Calculated properties

r2SCAN gives MgAgAl₃ (P2₁/m) a colour CIELAB (L*) of 90, a colour CIELAB (a*) of 0.00, a colour CIELAB (b*) of -1 and a colour CIELAB (C*) of 1.

r2SCAN+rVV10 gives InNbTe2 (P-6m2) a colour CIELAB (L*) of 70, a colour CIELAB (a*) of 4, a colour CIELAB (b*) of 1 and a colour CIELAB (C*) of 4.

r2SCAN predicts that CaRuB4 (Pbam) has a colour CIELAB (L*) of 71, a colour CIELAB (a*) of 1, a colour CIELAB (b*) of 3 and a colour CIELAB (C*) of 3.

r2SCAN gives MgIrIn₂ (Cmcm) a colour CIELAB (L*) of 77, a colour CIELAB (a*) of 0.00, a colour CIELAB (b*) of 5 and a colour CIELAB (C*) of 5.

r2SCAN gives NbPd₂Pt₃ (P2₁/m) a colour CIELAB (L*) of 84, a colour CIELAB (a*) of 0.00, a colour CIELAB (b*) of 1 and a colour CIELAB (C*) of 1.

r2SCAN predicts that Zr₅NiAs₃ (P6₃/mcm) has a colour CIELAB (L*) of 77, a colour CIELAB (a*) of -2, a colour CIELAB (b*) of 7 and a colour CIELAB (C*) of 7.

r2SCAN gives VNi₇ (Fm3̄m) a colour CIELAB (L*) of 86, a colour CIELAB (a*) of 2, a colour CIELAB (b*) of 1 and a colour CIELAB (C*) of 2.

r2SCAN predicts that Rb₂CaNpO₆ (Fm3̄m) has a colour CIELAB (L*) of 48, a colour CIELAB (a*) of -2, a colour CIELAB (b*) of -14 and a colour CIELAB (C*) of 15.